Calculations on MgWB4 [P6/mmm] with r²SCAN yield a width of the energy window where the principal components of Re ε differ in sign of 0.00 eV, a C* of 10, a color coordinate L* of 74, a color coordinate a* of 9, a b* of 6 and a smallest principal plasma frequency ħω_p of 3.32 eV.
With r²SCAN, we obtain for Ag3In [P63/mmc, No. 194] a phonon-limited resistivity along the most conductive direction at room temperature of 5.70 μΩ cm, a ρ_max/ρ_min over crystal directions of 1.24, a phonon contribution to the resistivity at 77 K (Ziman formula, r2SCAN meta-GGA) of 1.39 μΩ cm, a temperature coefficient of resistivity (TCR) due to electron-phonon scattering at room temperature, calculated with r2SCAN of 0.343 % per K, a Drude relaxation time at room temperature (r2SCAN) of 11.8 fs and a r2SCAN plasma frequency of 7.97 eV.
With r²SCAN, we obtain for KPtB [Cmce, No. 64] a ρ_calc of 6.25 g/cm³, an energy relative to competing phases of 59 meV atom⁻¹, a cohesive energy of the solid of 4.55 eV/atom and a DOS(EF) of 0.31 per eV per atom.
With r2SCAN+D4, averaged at 300 K, we obtain for LiGe2Cl3 [P-3m1] an average effective mass of holes of 0.59 mₑ.
Calculations on potassium lutetium tetrafluoride [Cmcm, No. 63] with HSE yield a calculated Eg of 8.30 eV.
With r²SCAN, we obtain for Hf3Ir [I-42m, No. 121] a formation energy of -0.58 eV/atom.
With PBEsol, at 300 K with vibrations, we obtain for CaPd2Si2 [I4/mmm] a vibrationally corrected PBEsol equilibrium volume at room temperature of 17.27 Å3/atom.
With r²SCAN, we obtain for Cs2TlVO4 [Imm2, No. 44] an optical permittivity ε_opt of 3.52, a lowest optical phonon frequency ω_opt(Γ) of -28 cm⁻¹ and a maximum phonon frequency ω_max at Γ (with NAC) of 881 cm⁻¹.